With r2SCAN, we obtain for tetragonal WSi$_{2}$ a G-modulus of 208 GPa and an E-modulus of 482 GPa. Measurements on it find a shear modulus of 204 GPa and a Young's modulus of 468 GPa.

Calculations on a (101)-oriented surface of SnBr$_{2}$ in Pnma with r²SCAN+rVV10 yield an ionization potential of 6.39 eV.